First-principles data

compound, symmetry, system, method, result
NaCl-type dysprosium monophosphide, -, -, GGA-PBEsol, bulk modulus B_0 94 GPa
La2Pd4Ga3, "Cmce, No. 64", -, r²SCAN, modulus of rigidity 28 GPa; Young's modulus (Y) 76 GPa
Ba7In3O2, "Cmmm, No. 65", -, r²SCAN, bulk modulus B_0 33 GPa
Ag2HgGeTe3S, Cm, (001) surface, r2SCAN+rVV10, specific surface energy 0.36 J/m2
C40 tantalum digermanide, -, (11-20) facet, GGA-PBEsol, specific surface energy 1.73 J/m2
CePt2Be2N, "I4/mmm, No. 139", -, GGA-PBEsol, volume 13.7 A^3/atom
Ni2ZnB, "C2/m, No. 12", -, r2SCAN+rVV10, equilibrium crystal shape (ECS) elongation 1.06; Wulff shape flatness 1.05; Wulff area fraction of the main facet family 19 %; weighted surface energy of the Wulff shape 2.237 J/m2; formation energy of a 5 nm nanoparticle -0.119 eV/atom; equilibrium crystal shape (ECS) sphericity Ψ 0.95
GdFeNi4, "Cmmm, No. 65", (130) facet, r²SCAN, specific surface energy 2.09 J/m2